Computed values

When Mn5Zn [Cmmm, no. 65] is calculated with PET-OMat-S (machine-learned potential), the V/N is 11.9 Å³ per atom.

We ran DFT (r2SCAN) on WCu3 [Fm-3m, no. 225] (under biaxial strain of -3.6% in the (001) plane, other dimensions fixed) and found that its density of electronic states g(E) within roughly 0.2 eV on either side of the Fermi level is 0.513 states/eV per atom, its mean Fermi speed is 3.877 10⁵ m/s, its energy difference ΔE with respect to the unstrained lattice is 49.44 meV/atom and its direction-averaged in-plane stress σ_ip (positive for tension) is -18.66 GPa.

We ran DFT (PBEsol) on La4Ni6Rh2SiGe7 [I-42m, no. 121] (remark: without LO-TO splitting) and found that its maximum zone-center phonon frequency (no LO-TO splitting) is 305 cm⁻¹.

We ran HSE12s on CdPbSeTe [P4/nmm, no. 129] and found that its computed smallest direct gap is 1.544 eV.

When TaFeGa5 [P4/mmm, no. 123] is calculated with optPBE-vdW, the computed band-gap energy is 0.00 eV.

When Ga4AlP5 [I-4m2] is calculated with PET-OMat-S (machine-learned potential), the formation energy per atom is -0.46 eV/atom.

We ran DFT (r2SCAN) on Nb3Ru [Cmcm, no. 63] ((001)-plane biaxial strain: +3%) and found that its V/N is 17.2 Å³ per atom.

When Fr3HF2 [P-3m1, no. 164] is calculated with DFT (r2SCAN), the V/N is 30.7 Å³ per atom.

We ran DFT (PBEsol) on CdHg7Te8 [C2/m, no. 12] (pressurized to 2 GPa) and found that its V/N is 26.3 Å³ per atom.

We ran DFT (PBEsol) on MgHg2ZnTe4 [I-4, no. 82] (lattice parameters set to CdHg2ZnTe4 values) and found that its Hill-averaged shear modulus G_H is 15.32 GPa, its polycrystalline Young's modulus (Hill) is 40.86 GPa, its elastic stiffness c11 is 52.92 GPa, its elastic stiffness c12 is 34.39 GPa and its elastic stiffness c13 is 34.86 GPa.

When Hf6SnBi2 [P-62m, no. 189] (uniaxial [0001] strain of -1.5%) is calculated with hybrid DFT (HSE06), the density of electronic states g(E) within roughly 0.2 eV on either side of the Fermi level is 0.284 states/eV per atom.

We ran DFT (r2SCAN) on WVSiGe3 [C2] and found that its V/N is 14.5 Å³ per atom.